Simulation summary

Calculations on an O atom (bonded to 2 Ga and 1 Zn; to 1 In, 2 Ga and 1 Zn without the defect; 3.48 Å from the defect) at an O vacancy (charge 0; the missing O was bonded to 2 In, 1 Ga and 1 Zn; nearest metals In at 1.8 Å, Zn at 1.9 Å, In at 2.3 Å, Zn at 3.2 Å and Ga at 3.2 Å) in amorphous phase of In-Ga-Zn-O with 1:3:2 cation stoichiometry with r2SCAN (remark: not checked against measurements; a learned potential made the glass; includes a lasting rearrangement of the glass; with the core hole its sign may differ) yield an initial-state O 1s binding-energy shift (relative to its element's mean in the defect-free film) of -0.03 eV and an initial-state O 1s binding-energy shift (relative to the same atom without the defect) of 0.00 eV. Calculations on the reaction Pt(CH3)2(CO)2* + O* → Pt(CH3)2(CO)* + CO2* on Pt(111) with rev-vdW-DF2 (remark: this method missed its lab check) yield an activation barrier from the separately adsorbed reactants of 1.04 eV. With PBEsol ΔSCF on HSE06 geometries, we obtain for a Ga atom (bonded to 3 N at 1.96 to 1.97 Å and 1 Ga at 2.85 Å; 1.9 Å from the defect's centre; 3.7 Å into the GaN from the interface) at an N vacancy (charge 0; spin moment 1 μB; 4.4 Å into the GaN from the interface) in a stack of (1-100) GaN capped with SiO₂ (remark: atoms' shifts narrowly missed their lab check; one small model of the interface; the mean of any spin-split line) a core-level Ga 2p binding-energy shift (relative to the same atom without the defect) of -0.22 eV. Calculations on the band of the antisymmetric C-H stretch of CH3 bonded to Si (6 modes per cell) at the reacting site after the step Ge-H* + SiMe3(NMe2) → Ge-SiMe3* + HNMe2 on H-saturated Ge(100)-2×1 (two H per dimer, one on each Ge) (cell area 1.3 nm²) with PBEsol (remark: not checked against measurements; the product may have lower forms) yield an infrared intensity (per cell, field normal to the surface) of 6.8 km/mol. With r2SCAN, we obtain for an O atom (bonded to 3 In and 1 Zn; 2.88 Å from the defect) at interstitial H (charge -1; as H on metal; nearest metals Zn at 1.6 Å, In at 1.9 Å, Zn at 2.4 Å, Zn at 3.1 Å and Zn at 3.4 Å) in amorphous In-Zn oxide (In:Zn = 1:3) (remark: not checked against measurements; a learned potential made the glass; usually not the lowest form at this charge; without the cell's charged background, about 0.2 eV higher per unit of positive charge; with the core hole its sign may differ) an initial-state O 1s binding-energy shift (relative to its element's mean in the defect-free film) of 0.04 eV and an initial-state O 1s binding-energy shift (relative to the same atom without the defect) of -0.02 eV. With harmonic transition-state theory on rev-vdW-DF2, we obtain for the reaction Ir(cyclo[CCH2CH2CHCHCH2CH2CH])(Cp)* → Ir(Cp)* + cyclo[CCH2CH2CHCHCH2CH2CH]* on Ir(100) (remark: this method missed its lab check on barriers; an adsorbate's ring lies on the surface, and has nearly left its metal; the saddle is mainly another motion than the bond's breaking; further bonds break past the saddle) a log10 of the forward rate constant in s⁻¹ (200 °C) of 3.2, a log10 of the forward rate constant in s⁻¹ (300 °C) of 5.1 and a log10 of the forward rate constant in s⁻¹ (400 °C) of 6.5. Calculations on H₃O⁺-assisted hydrolysis of Si(OH)₃–OSiH₃ (a cluster mimicking SiO₂) at the Si–O bond in water (associative pathway, 4 additional explicit waters, etchant concentration 1 mol/L) with ωB97M-V/C-PCM//B3LYP-D4 (remark: this method missed its lab check; in ωB97M-V/SMD it lies below a neighboring minimum, so is no barrier from that side; probably too high, as the hydronium must stay beside the bond) yield a Gibbs energy of the first transition state relative to the separated reactants (Si-O forms, 25 °C) of 64.3 kJ/mol and a Gibbs energy of the second transition state relative to the separated reactants (H transfer, 25 °C) of 82.1 kJ/mol. Calculations on silver-doped tetragonal Hf₀.₅Zr₀.₅O₂ (space group P42/nmc) with Ag on 6.25% of its cation sites and compensating vacancies on 4.69% of its O sites (zero pressure, one Hf₁₅Zr₁₅Ag₂O₆₁ SQS) with r2SCAN+rVV10 (remark: not checked against measurements; the tetragonal cell is distorted, and is tetragonal only on average) yield a Hill bulk modulus of 192 GPa and a Hill shear modulus of 70 GPa. With PBEsol ΔSCF on r2SCAN+rVV10 geometries, we obtain for a C atom (bonded to 2 H, and to O and Al of the surface) of intact adsorbed CH2 on bare, unpassivated (0001) surface of the α polymorph of Al₂O₃ (0.73 nm⁻² coverage) (remark: not checked against measurements) a core-level C 1s binding-energy shift (relative to C bonded to 4 H in gaseous CH4) of -1.03 eV. Calculations on P bound to the Ni vacancy in Ni₃Si (#221) with PBEsol on rescaled r2SCAN geometries (remark: not checked against measurements; the small cell strains the interstitial, raising its energy) yield a log10 of the vacancies per host atom needed to trap half of the P (100 °C) of -58.6, a log10 of the vacancies per host atom needed to trap half of the P (400 °C) of -32.7 and a log10 of the vacancies per host atom needed to trap half of the P (800 °C) of -20.7. Calculations on the band of the symmetric Mo-C stretch of CH2 bonded to two Mo and O (mixed with the skeletal bend at O bonded to C and two Mo; skeletal bend at Mo bonded to C and 10 Mo; one mode per cell) at the reacting site after the step OMe* → H2C=O* + H* (earlier: OMe is adsorbed alone) on bare Mo(110) (1.1 nm² cell) with r2SCAN+rVV10 (remark: such values missed their lab check in r2SCAN+rVV10; the product may have lower forms) yield a harmonic wavenumber of 437 cm-1 and a harmonic wavenumber with D in place of H of 409 cm-1. Calculations on the Ga_As-Hᵢ associate in zinc-blende GaAs (charge 0, spin 1/2, about Cs symmetry, nucleus: As with 4 Ga at 2.44 to 2.46 Å, 4.11 Å from the atom with the most spin, mean of 2 alike) with DD-PBE0 on HSE06 geometries (remark: the isotropic part lacks core polarization) yield an isotropic ⁷⁵As hyperfine coupling a of 21.1 MHz and an axial ⁷⁵As hyperfine coupling b (A∥ = a + 2b) of 14.6 MHz.